Compound  Space group  System  Theory  Remark  Principal component of A(¹⁷⁷Hf) with the smallest absolute value [MHz]  Principal component of A(¹⁷⁷Hf) with the second-largest magnitude [MHz]  ¹⁷⁷Hf principal hyperfine coupling constant (largest in magnitude) [MHz]
monoclinic hafnia  P2_1/c  pair made of a substitutional Ta impurity at the Hf site and a substitutional Sn impurity at the Hf site, charge 0, spin 1/2, about C1 symmetry, nucleus: Hf with 7 O at 2.05 to 2.24 Å, 3.96 Å from the atom with the most spin  HSE06  hardly checked against measurements for such a metal; this charge is never the stable one; the isotropic part lacks core polarization  6.27  6.56  8.57